Calculated properties

| crystal | symmetry | theory | largest on-site spin moment (sphere-integrated) [μ_B] |
|---|---|---|---|
| Hf5Mn4Rh | P4/mmm, no. 123 | r2SCAN meta-GGA | 3.01 |
| La4NiAl3O12 | I4/mmm, no. 139 | r2SCAN+U | 0.95 |